Simulation summary

- non-crystalline InGaZnO4 formed by cooling at 3 kelvin per picosecond, O atom (neighbours Ga at 1.82 Å (which has 3 O), Zn at 1.89 Å (4 O), In at 2.18 Å (6 O); 3.0 Å from the defect) at an O vacancy holding one H (charge 0; as H on metal; the missing O was bonded to 1 In, 1 Ga and 2 Zn; nearest metals Ga at 1.8 Å, Zn at 2.1 Å, In at 2.4 Å, Zn at 2.5 Å and Ga at 3.5 Å): HSE06 on r2SCAN geometries (remark: a learned potential made the glass; it may ionize in a larger cell; this form is never the stable one in HSE06) local s spin magnetization inside the PAW sphere 0.005 electrons, α minus β p-electron population in the atom's PAW sphere 0.057 electrons